Calculated properties

rVV10 predicts that SnO [Pmn2$_1$, orthorhombic] (+2.25% shear strain between [100] and [010]) (remark: without LO-TO splitting) has a maximum zone-center phonon frequency (no LO-TO splitting) of 459 1/cm. MACE-MPA-0 (machine-learned potential) gives HfNb$_3$S$_6$ [R-3, rhombohedral] a C44 of 36.15 GPa, a ν (Hill average) of 0.247, a longitudinal acoustic velocity (polycrystalline average) of 4.174 km s⁻¹, a polycrystalline transverse sound velocity of 2.419 km s⁻¹ and a θ$_D$ from the mean sound velocity of 287.4 K. GFN1-xTB (tight binding) predicts that ordered GaP$_{0.8}$Sb$_{0.2}$ [Imm2, orthorhombic] has an atomic volume of 23.6 Å³/atom. HSE06+D3(BJ) predicts that Na2PtIBr5 [P1] has a bulk modulus of 19 GPa. r²SCAN+D3(BJ) predicts that Ge3S4Se2 [P3m1] (remark: without LO-TO splitting) has a maximum zone-center phonon frequency (no LO-TO splitting) of 398 1/cm. PET-MAD-S 1.6 (machine-learned potential) gives TiSi$_5$C$_6$ [P3m1, trigonal] (remark: without LO-TO splitting) a maximum zone-center phonon frequency (no LO-TO splitting) of 904 1/cm. r²SCAN+rVV10 gives AlNi$_4$Sb [F-43m, cubic] an enthalpy of formation of -0.06 eV/atom. SevenNet-l3i5 (machine-learned potential) gives Ag3BiSe4 [P-43m] an atomic volume of 29.4 Å³/atom. DFT-r2SCAN gives ordered Mg$_{0.25}$Zn$_{0.75}$Se [P-4m2, tetragonal] (on the lattice of MgZn3S4) a minimum optical phonon frequency ω$_{min}$ at the Γ point (imaginary modes negative) of 35.68 1/cm, an ε$_∞$ (isotropic average) of 5.763, a direction-averaged n(0) of 2.401 and a birefringence Δn (n$_e$ − n$_o$) of -0.027. r²SCAN+rVV10 predicts that CrCdGaF$_6$ [P312, trigonal] has an enthalpy of formation of -2.52 eV/atom. DFT-HSE06 predicts that Ca$_4$PBiBrCl [P2/m, monoclinic] has a mean interatomic distance between bromine and its 6 nearest neighbouring atoms of 3.190 Å and a mean interatomic distance between chlorine and its 6 nearest neighbouring atoms of 3.321 Å. DFT-r2SCAN gives hcp Fe (-0.75% biaxial strain in the (11-20) plane) an out-of-plane strain normal to (11-20) of 0.485 %. BEEF-vdW predicts that Mo$_5$Pt [Cmmm, orthorhombic] has an electronic density of states near the Fermi level (within about 0.2 eV) of 1.020 states/eV per atom. MACE-MPA-0 (machine-learned potential) gives RuRh$_2$Pd [P4/mmm, tetragonal] an enthalpy of formation of 0.02 eV/atom. DFT-HSE06 gives PbGaAlS$_4$ [P4/nbm, tetragonal] an atomic volume of 23.6 Å³/atom. PET-OMat-S (machine-learned potential) predicts that w-BN [P6$_3$mc, hexagonal] (-4.5% uniaxial strain along [11-20], other dimensions held) has a strain energy of 36.92 meV per atom and a stress along the uniaxial loading direction (positive for tension) of -46.62 GPa. AM05 predicts that Nb7Au [P4/mmm] has an atomic volume of 17.6 Å³/atom. DFT-r2SCAN predicts that Al5P2AsN2 [I-4m2] (at 6 GPa) has an atomic volume of 15.3 Å³/atom. r²SCAN+D3(BJ) gives CdLa$_3$O [Pm-3m, cubic] (+2% uniaxial strain along [110]) (remark: doubtful) an electronic density of states near the Fermi level (within about 0.2 eV) of 0.620 states/eV per atom. r²SCAN+rVV10 gives HfSnSe$_2$Te$_2$ [P-3m1, trigonal] (remark: without LO-TO splitting) a maximum zone-center phonon frequency (no LO-TO splitting) of 204 1/cm. DFT-r2SCAN predicts that Ag$_{10}$PtAu [Fmmm, orthorhombic] (+1.5% biaxial strain in the (100) plane) (remark: without LO-TO splitting) has a maximum zone-center phonon frequency (no LO-TO splitting) of 169 1/cm. DFT-r2SCAN predicts that NbVB$_2$ [Amm2, orthorhombic] has a ρ(300 K) of 12.2 μΩ cm. DFT-r2SCAN predicts that ordered Ti$_2$In$_{0.5}$Al$_{0.5}$ [P-6m2, hexagonal] has an atomic volume of 17.4 Å³/atom. PET-OMat-S (machine-learned potential) gives Ti2NbGa [Fm-3m] a bulk modulus of 127 GPa.